{"compound": "Mn3FeAl4", "space_group": "P4/mmm", "method": "DFT (r2SCAN)", "shear modulus [GPa]": 77, "Young's modulus of elasticity [GPa]": 187}